First-principles data

compound, case, functional, remark, ¹⁷O NMR quadrupolar coupling parameter C_Q [MHz]
a-InGaZnO4 at a low density of 4.75 g/cm³, "O atom (bonded to 2 Ga and 1 Zn at 1.83 to 1.99 Å) (the lower in coupling of 2 such), quenched, defect-free, sample ID 4", r2SCAN with semicore states, "such values missed their lab check; a learned potential made the glass; the sign means little, as η is near 1", 4.11